Q: What does rev-vdW-DF2 give for Si3H8 adsorbed on Si-terminated tetragonal WSi2(112) precovered with 9.6 CO per nm² (1.24 nm² cell) (remark: the surface itself rearranges; the layer rearranges into a lower form than its reference; the layer has a lower arrangement that the search missed; the search may have missed a lower arrangement of the layer; may include a further rebuilding of the surface; the layer is metastable)?
A: The longest Si-H bond length within the adsorbate is 1.50 Å and the longest Si-Si bond length within the adsorbate is 2.35 Å.